Calculations on the band of the symmetric C-H stretch of CH3 bonded to Si (3 modes per cell) at the reacting site after the step O-H* + SiMe3(NMe2) → O-SiMe3* + HNMe2 on α-cristobalite SiO2(101) with 4.9 single silanols per nm² (1.6 nm² cell) with rev-vdW-DF2 (remark: the product may have lower forms) yield a mean length of the stretching bonds of 1.103 Å.